{"compound": "Cu2O(100) with 5.6 bridging OH/nm² (model of native copper oxide)", "system": "reaction [C4H9S]* + HfCl4 → Cl* + [C4H9S]HfCl3 at a full inhibitor layer of butanethiol (bound by BuSH + OH* → C4H9S* + H2O; 5.6 per nm²), less one molecule per cell,, 1.43 nm² cell, gas at 10 Pa", "method": "transition-state theory on optB88-vdW//r2SCAN+rVV10", "remark": "not checked against measurements; from a constrained structure, not a true saddle; the true top may be higher; with estimated vibrations", "log10(k/s⁻¹) from the adsorbed state at 250 °C": -9.1}